Formula	Symmetry	Case	Method	(1+/0) defect level above the top of the valence band [eV]	Donor ionization energy (1+/0) [eV]
As2 Ca1 Ga2	R3̄m	S substitutional on As	hybrid DFT (HSE06)	0.39	0.01